[HSE] Rb2O2 (Immm): calculated band gap = 3.39 eV
[r²SCAN] Mn2Al9 (P2_1/c): electric field gradient (EFG) V_zz at manganese nuclei = 2.37 ×10²¹ V/m², η_Q(Mn) = 0.66, magnitude of C_Q(Mn) = 19.0 MHz, highest pure quadrupole resonance frequency of manganese = 5.31 MHz
[r²SCAN] NbFeNiRu (Pmmm): reflectance at 450 nm = 64 %, reflectance at 550 nm = 65 %, reflectance at 633 nm = 64 %, reflectance at 650 nm = 64 %
[r²SCAN] LaScSi (I4/mmm): real part of the dielectric constant at a wavelength of 633 nm = 4.1, Im(ε) at 633 nm = 17
[r2SCAN+rVV10] Rb3Tl3ZnCl8 (R-3m): mean Bader effective charge Q_B of Rb = 0.86 e, mean Bader effective charge Q_B of Tl = 0.73 e, mean Bader effective charge Q_B of Zn = 1.24 e, mean Bader effective charge Q_B of Cl = -0.75 e
[r²SCAN] Sc2RhGa3 (Fmmm): real part of the dielectric constant at a wavelength of 633 nm = -0.24, Im(ε) at 633 nm = 21
[r²SCAN] Sc4Ni2RhIn (R-3m): shear elastic modulus = 43.9 GPa, elastic modulus (E) = 116 GPa, Poisson's ratio σ = 0.32, ρ_calc = 6.07 g cm⁻³, B = 107 GPa, elastic anisotropy index Aᵁ = 0.11
[r2SCAN+U] CoCrF6 (P-1): m_h* (14° from c) = 4.9 mₑ, hole mass along an axis tilted 15° from [1−10] = 10 mₑ, hole mass along an axis tilted 8° from [11−1] = 31 mₑ
[r²SCAN] Ti5MnIr6 (P2/m): shear elastic modulus = 97.8 GPa, elastic modulus (E) = 258 GPa, Poisson's ratio σ = 0.32, ρ_calc = 13.6 g cm⁻³, B = 235 GPa, elastic anisotropy index Aᵁ = 0.26
[r²SCAN] Sr3Ga2Ge3 (Cmcm): resistivity–mean free path product along the worst axis = 113 ×10⁻¹⁶ Ω m²
[r2SCAN+U] ScV2O6 (Cm): elastic stiffness constant C11 = 71.7 GPa, elastic stiffness constant C12 = 9.5 GPa, elastic stiffness constant C13 = 35.3 GPa, elastic stiffness constant C22 = 157 GPa, elastic stiffness constant C23 = 71.2 GPa, elastic stiffness constant C33 = 112 GPa
[r2SCAN+rVV10] Cs3CeCu2Cl9 (P-3m1): total magnetic moment per atom = 0.11 μ_B/atom